DFT results

Q: What does PBEsol ΔSCF on r²SCAN+rVV10 geometries give for a Cl atom (bonded to Mo, and to Al of the surface; one of 4 alike) of intact adsorbed MoCl5 on bare NiAl(110) (coverage 1.08 per nm²) (remark: its lab check passed, but had no case like this; may be in another magnetic state)?
A: The core-level Cl 2p3/2 binding energy (from the Fermi level, calibrated to one measured line) is 198.23 eV.

Q: What does r2SCAN meta-GGA give for a free-standing 3.98 nm thick (110) film of Ta (Im-3m) (17 atomic layers, 300 K, current along [1-1-1], by projection on atomic spheres)?
A: The share of the ballistic conductance (layer 1 from the top) is 5.8 %, the share of the ballistic conductance (layer 2 from the top) is 4.6 %, the share of the ballistic conductance (layer 3 from the top) is 5.8 %, the share of the ballistic conductance (layer 4 from the top) is 6.0 %, the share of the ballistic conductance (layer 5 from the top) is 6.1 % and the share of the ballistic conductance (layer 6 from the top) is 6.2 %.